compound & system & functional & remark & E$_{seg}$ at the most stable segregation site, relative to an interstitial site in bulk Si (negative if bound) [eV] \\
\hline
interstitial O at the Σ3 (111)[1-10] symmetric tilt grain boundary in diamond-cubic Si & charge 0, GB area of 1.16 nm² per solute atom & DFT-r2SCAN & not checked against measurements & -0.03 \\